Calculated properties

According to HISS, the (110) surface of Ir4CuAl5 in P4/mmm (8.4 Å film) has a work function of 5.15 eV.

At the r²SCAN level, the (001) surface of LaScO3 in P21/m (6.4 Å film) shows a valence band maximum below the vacuum level of 5.40 eV.